First-principles data

crystal, space group, case, theory, result
famatinite Cu3SbS4, -, +0.8% isotropic strain within the (100) plane, TM, density of electronic states g(E) within roughly 0.2 eV on either side of the Fermi level 0.173 states/eV per atom
cubic RuIr3, "Pm-3m, No. 221", -, HSE06, density of electronic states g(E) within roughly 0.2 eV on either side of the Fermi level 0.631 states/eV per atom; mean Fermi velocity ⟨vF⟩ 7.753 10⁵ m/s
hexagonal Hf4RuAlC2, "P-6m2, No. 187", -, GGA-PBEsol, density of electronic states g(E) within roughly 0.2 eV on either side of the Fermi level 0.542 states/eV per atom; G_VRH 101.9 GPa; aggregate Young's modulus Y (VRH) 253.5 GPa; stiffness matrix element C11 310.0 GPa; stiffness matrix element C12 81.20 GPa; stiffness matrix element C13 99.53 GPa
marcasite IrN2, -, -, PBEsol+SOC, density of electronic states g(E) within roughly 0.2 eV on either side of the Fermi level 0.367 states/eV per atom
hexagonal AuZn5, "P-62m, No. 189", pressurized to 2.5 GPa, r²SCAN, density of electronic states g(E) within roughly 0.2 eV on either side of the Fermi level 0.156 states/eV per atom
trigonal Pt3Ge2, "P-3m1, No. 164", at the lattice parameters of Rh3Ge2, optB88-vdW, density of electronic states g(E) within roughly 0.2 eV on either side of the Fermi level 0.666 states/eV per atom
anti-NiAs-type NbN, -, -, TPSS, density of electronic states g(E) within roughly 0.2 eV on either side of the Fermi level 0.202 states/eV per atom; mean Fermi velocity ⟨vF⟩ 4.395 10⁵ m/s
IrCuIn2, Pmmm, -, GGA-PBEsol, "density of electronic states g(E) within roughly 0.2 eV on either side of the Fermi level 0.370 states/eV per atom; mean Fermi velocity ⟨vF⟩ 6.406 10⁵ m/s; G_VRH 41.94 GPa; aggregate Young's modulus Y (VRH) 114.7 GPa; Drude ħω_p (rms average over x, y and z) 5.497 eV; product of resistivity and electron mean free path, averaged over directions 12.84 10⁻¹⁶ Ω m²"